Computed values

When a substitutional tungsten impurity at the aluminum site (W_{Al}) in corundum (Al2O3) (charge state 0, 3 unpaired spins, defect concentration 1e20 cm⁻³, isotropic average) is calculated with r2SCAN + T-matrix and Boltzmann transport (remark: this method missed its lab check; leaves out scattering by the defect's spin or reorientation; may not be converged in the phonon mesh), the lattice thermal conductivity reduction at room temperature is 35 % and the increase in inverse thermal conductivity at room temperature is 14 m K/kW.
We ran r2SCAN + T-matrix and Boltzmann transport on a substitutional selenium impurity at the oxygen site (Se_{O}) in cubic In2O3 (1 × 10²⁰ neutral defects per cubic centimeter) (remark: this method missed its lab check) and found that its lattice thermal conductivity reduction at room temperature is 21 % and its increase in inverse thermal conductivity at room temperature is 19 m K/kW.
We ran PBEsol (partly with r2SCAN force constants) + T-matrix and Boltzmann transport on a substitutional cobalt impurity at the silicon site (Co_{Si}) in 4H-SiC (4H, hexagonal silicon site, +1 charge state, defect density 1e20 cm⁻³, electron-phonon scattering neglected, isotropic average) (remark: the same calculation in r2SCAN missed its lab check on dopants that give free carriers; the defect's scattering is probably a little low; from a small supercell, whose images affect the defect strongly) and found that its lattice thermal conductivity reduction at room temperature is 48 % and its increase in inverse thermal conductivity at room temperature is 2.2 m K/kW.
When Ti on Al's site in wurtzite AlN in P63mc (charge +1, no free-carrier scattering, 1e20 defects/cm³, averaged over directions) is calculated with HSE06 (partly with r2SCAN force constants) + T-matrix and Boltzmann transport (remark: the same calculation in r2SCAN missed its lab check on dopants that give free carriers; the defect's scattering is probably a little low), the lattice thermal conductivity reduction at room temperature is 33 % and the increase in inverse thermal conductivity at room temperature is 1.4 m K/kW.
We ran HSE06 (partly with r2SCAN force constants) + T-matrix and Boltzmann transport on Ge on In's site in wurtzite InN in P63mc (charge +1, no free-carrier scattering, 1e20 defects/cm³, averaged over directions) (remark: the same calculation in r2SCAN missed its lab check on dopants that give free carriers; the defect's scattering is probably a little low) and found that its lattice thermal conductivity reduction at room temperature is 42 % and its increase in inverse thermal conductivity at room temperature is 5.5 m K/kW.
When interstitial Li in MgO in Fm-3m (charge +1, no free-carrier scattering, 1e20 defects/cm³) is calculated with HSE06 (partly with r2SCAN force constants) + T-matrix and Boltzmann transport (remark: the same calculation in r2SCAN missed its lab check on dopants that give free carriers; the defect's scattering is probably a little low), the lattice thermal conductivity reduction at room temperature is 21 % and the increase in inverse thermal conductivity at room temperature is 4.9 m K/kW.
We ran r2SCAN + T-matrix and Boltzmann transport on a substitutional titanium impurity at the indium site (Ti_{In}) in ZnInGaO4 in R3m (ordered structure, charge state +1, phonon-carrier scattering neglected, defect concentration 1×10²⁰ cm⁻³, directionally averaged) (remark: this method missed its lab check on dopants that give free carriers; the defect's scattering is probably a little low; the change in the bonds probably reaches beyond the atoms calculated; the real, disordered material conducts heat much less well; probably a little high, from the phonon mesh) and found that its lattice thermal conductivity reduction at room temperature is 10 % and its increase in inverse thermal conductivity at room temperature is 4.7 m K/kW.
We ran r2SCAN + T-matrix and Boltzmann transport on a substitutional fluorine impurity at the arsenic site (F_{As}) in InAs (charge state 0, off-center F resembling a vacancy-interstitial pair, defect density 1e20 cm⁻³) (remark: this method missed its lab check; the host's gap nearly or wholly closes in this functional; rough, as a distortion around the defect is nearly unstable) and found that its lattice thermal conductivity reduction at room temperature is 63 % and its increase in inverse thermal conductivity at room temperature is 71 m K/kW.
We ran r2SCAN + T-matrix and Boltzmann transport on oxygen on a lattice site (O_{C}) in cubic diamond (C) (neutral defect with 2 unpaired electrons, concentration 1 × 10²⁰ cm⁻³) (remark: this method missed its lab check; leaves out scattering by the defect's spin or reorientation) and found that its lattice thermal conductivity reduction at room temperature is 66 % and its increase in inverse thermal conductivity at room temperature is 0.84 m K/kW.
We ran r2SCAN + T-matrix and Boltzmann transport on Fe on Ga's site in α-Ga2O3 in R-3c (neutral, 5 unpaired electrons, 1e20 defects/cm³, averaged over directions) (remark: this method missed its lab check; leaves out scattering by the defect's spin or reorientation) and found that its lattice thermal conductivity reduction at room temperature is 0.46 % and its increase in inverse thermal conductivity at room temperature is 0.29 m K/kW.
When an interstitial arsenic atom (As_{i}) in Ge (q = -1, n_def = 1 × 10²⁰ cm⁻³, no scattering by free carriers) is calculated with r2SCAN + T-matrix and Boltzmann transport (remark: this method missed its lab check on dopants that give free carriers; rough, as an atom is too loosely held to be harmonic), the lattice thermal conductivity reduction at room temperature is 53 % and the increase in inverse thermal conductivity at room temperature is 19 m K/kW.
When an interstitial boron atom (B_{i}) in GaAs (q = +1, n_def = 1 × 10²⁰ cm⁻³, no scattering by free carriers) is calculated with HSE06 (partly with r2SCAN force constants) + T-matrix and Boltzmann transport (remark: the same calculation in r2SCAN missed its lab check on dopants that give free carriers; the defect's scattering is probably a little low; from a small supercell, whose images affect the defect strongly), the lattice thermal conductivity reduction at room temperature is 49 % and the increase in inverse thermal conductivity at room temperature is 21 m K/kW.
When Bi on In's site in zinc-blende InP in F-43m (neutral, 1e20 defects/cm³) is calculated with r2SCAN + T-matrix and Boltzmann transport (remark: this method missed its lab check), the lattice thermal conductivity reduction at room temperature is 70 % and the increase in inverse thermal conductivity at room temperature is 36 m K/kW.
When an interstitial aluminum atom (Al_{i}) in GaN (direction-averaged, q = +3, n_def = 1e20 cm⁻³, carrier-phonon scattering not included) is calculated with PBEsol (partly with r2SCAN force constants) + T-matrix and Boltzmann transport (remark: the same calculation in r2SCAN missed its lab check on dopants that give free carriers; the defect's scattering is probably a little low), the lattice thermal conductivity reduction at room temperature is 68 % and the increase in inverse thermal conductivity at room temperature is 9.3 m K/kW.
When nitrogen vacancies in beta-Si3N4 in P63/m (N position 2c on the triad axis, defect charge +1, n_defect = 1 × 10²⁰ cm⁻³, carrier–phonon scattering omitted, orientation-averaged) is calculated with r2SCAN + T-matrix and Boltzmann transport (remark: this method missed its lab check on dopants that give free carriers; the defect's scattering is probably a little low; this method makes the pure crystal's conductivity far too high; a defect's relative effect may be much too large; a lower structure may have been missed; this charge state may not be the stable one), the lattice thermal conductivity reduction at room temperature is 49 %.
When a substitutional titanium impurity at the zinc site (Ti_{Zn}) in ZnO (direction-averaged, q = +2, n_def = 1e20 cm⁻³, carrier-phonon scattering not included) is calculated with r2SCAN + T-matrix and Boltzmann transport (remark: this method missed its lab check on dopants that give free carriers; the defect's scattering is probably a little low), the lattice thermal conductivity reduction at room temperature is 23 % and the increase in inverse thermal conductivity at room temperature is 6.4 m K/kW.